DFT results

interstitial Sn in amorphous Ta40W35Si25, initial guess: largest voids, structure relaxed, mean across sites; PBEsol on r2SCAN geometries (remark: the same calculation in r2SCAN missed its lab check; a learned potential made the glass; single hops understate the barrier to diffusion); lowest hopping barrier (single jump) 1.83 eV
interstitial B in amorphous Ru46W28N26, initial guess: largest voids, structure relaxed, mean across sites; PBEsol on r2SCAN geometries (remark: the same calculation in r2SCAN missed its lab check; a learned potential made the glass; single hops understate the barrier to diffusion); lowest hopping barrier (single jump) 1.22 eV; E_sol(TS) of the lowest-barrier hop, ref. bulk B 0.46 eV
interstitial Be in amorphous W64B20N16, initial guess: largest voids, structure relaxed, mean across sites; RPBE on r2SCAN geometries (remark: the same calculation in r2SCAN missed its lab check; a learned potential made the glass; single hops understate the barrier to diffusion); lowest hopping barrier (single jump) 0.77 eV; E_sol(TS) of the lowest-barrier hop, ref. bulk Be 0.52 eV
interstitial Li in amorphous Ir45Ta55, initial guess: largest voids, structure relaxed, mean across sites; r2SCAN meta-GGA (remark: this method missed its lab check; a learned potential made the glass; some hops end in hardly any well; single hops understate the barrier to diffusion); lowest hopping barrier (single jump) 1.36 eV
interstitial Nb in amorphous W36Si14N50, initial guess: largest voids, structure relaxed, mean across sites; RPBE on r2SCAN geometries (remark: the same calculation in r2SCAN missed its lab check; a learned potential made the glass; the electronic state varies in some hops; other atoms move most in some hops; single hops understate the barrier to diffusion); lowest hopping barrier (single jump) 1.45 eV; E_sol(TS) of the lowest-barrier hop, ref. bulk Nb 0.82 eV
an extra In atom in amorphous ZrB2, relaxed from the largest voids, mean over sites; PBEsol on r2SCAN geometries (remark: the same calculation in r2SCAN missed its lab check; a learned potential made the glass; some hops end in hardly any well; single hops understate the barrier to diffusion); lowest hopping barrier (single jump) 3.10 eV; E_sol(TS) of the lowest-barrier hop, ref. bulk In 4.89 eV
an extra Ta atom in amorphous Ni60Nb40, relaxed from the largest voids, mean over sites; RPBE on r2SCAN geometries (remark: the same calculation in r2SCAN missed its lab check; a learned potential made the glass; single hops understate the barrier to diffusion); lowest hopping barrier (single jump) 1.50 eV
interstitial Cu in amorphous TiN, initial guess: largest voids, structure relaxed, mean across sites; PBEsol on r2SCAN geometries (remark: the same calculation in r2SCAN missed its lab check; a learned potential made the glass; single hops understate the barrier to diffusion); lowest hopping barrier (single jump) 1.28 eV